{"compound": "Ge₂As₂Te₅", "space_group": "No. 164", "system": "Sn-on-Ge substitution (Sn_Ge), on 1 of 8 sublattice sites", "method": "LAK", "remark": "doubtful: it includes the strain energy of another functional's geometry", "ΔE_sub [eV]": -0.36}